| compound | system | theory | remark | energy per atom to break the cluster up completely into isolated adatoms on the surface [eV] | energy required to detach a single atom from the cluster onto the bare surface as an isolated adatom [eV] | E/atom above the bulk metal [eV] | Eb = (E_slab + n E_atom − E_cluster/slab)/n [eV] |
|---|---|---|---|---|---|---|---|
| adsorbed iron cluster of 3 atoms on clean TiN(100) | lowest-energy geometry found, no chemical reaction with the support | RPBE | the same calculation in r2SCAN+rVV10 missed its lab check | 0.71 | 1.07 | 1.70 | 2.57 |